Simulation summary

* Mo(110) with 0.9 Cl/nm² on the terrace, etch step *MoCl2 + *Cl → MoCl3(g) (the Mo is an adatom, and takes Cl from the terrace), surface unit cell of 1.12 nm²: r2SCAN+rVV10 (remark: other bonds change too) net Bader charge on the reacting Cl atom at the saddle point -0.64 e